Calculated properties

According to r2SCAN+SOC, a phosphorus-for-selenium substitution (6-fold site) in Nb3Se4 [P6_3/m, hexagonal] (site fraction 1/24) has a density of states N(E) averaged over approximately EF ± 0.4 eV of 0.421 states/eV per atom.

At the DFT-PBEsol level, Ti6CoCu5 [C2/m, monoclinic] shows a density of states N(E) averaged over approximately EF ± 0.4 eV of 1.159 states/eV per atom, a spin polarisation in the vicinity of the Fermi level of -0.78 % and a largest atomic spin magnetic moment of 0.272 Bohr magnetons.

At the vdW-DF3-opt1 level, Ge substituting for In in SrLa2InN [P2/m] (1 in 6) shows a density of states N(E) averaged over approximately EF ± 0.4 eV of 0.559 states/eV per atom.

At the hybrid DFT (HSE06) level, W4Mo [I4/m] shows a density of states N(E) averaged over approximately EF ± 0.4 eV of 0.375 states/eV per atom.

At the hybrid DFT (HSE06) level, Zn substituting for Al in LaNiAl [P21/c] (1 in 8) shows a density of states N(E) averaged over approximately EF ± 0.4 eV of 0.426 states/eV per atom.

At the optB88-vdW level, V substituting for Cr in C11b Cr2Al [I4/mmm] (1 in 18) shows a density of states N(E) averaged over approximately EF ± 0.4 eV of 0.791 states/eV per atom.

According to AM05, Ca2Pt4CuGe3 [P-4m2] has a density of states N(E) averaged over approximately EF ± 0.4 eV of 0.489 states/eV per atom.

At the hybrid DFT (HSE06) level, Al4BN2As3 [Cm, monoclinic] shows a density of states N(E) averaged over approximately EF ± 0.4 eV of 0.090 states/eV per atom.